DFT results

| compound | space group | method | remark | energy relative to the composition-weighted average of Ga6PAs2Sb3 and Al6PAs2Sb3 in their Pm forms [meV atom⁻¹] |
|---|---|---|---|---|
| AlAs2Ga5PSb3 | #6 | HSE06 | doubtful: it includes the strain energy of another functional's geometry | 7.825 |